Simulation summary

[r2SCAN] Ni5SrP3 (space group Cmcm), (Ni_Sr + Sr_Ni) defect complex, charge: 0 (remark: ends as another defect, in which an exchanged atom lies far from the site that it was given): energy to exchange two nearby atoms = 6.29 eV